Computed values

formula & case & functional & remark & ¹⁷O C_Q [MHz] \\
\hline
amorphous InGaZnO4 (cooled at 270 K/ps) & O atom (bonded to 2 In and 1 Zn; 2.85 Å from the defect) at interstitial H (charge -1; as a hydroxyl; nearest metals Zn at 2.6 Å, Zn at 2.7 Å, Zn at 2.8 Å, In at 2.9 Å and In at 3.3 Å) & LAK on r2SCAN geometries & such values missed their lab check; a learned potential made the glass; metals trap two of the electrons, and in HSE06 such forms are almost never as stable as charge +1; includes a lasting rearrangement of the glass & 3.88 \\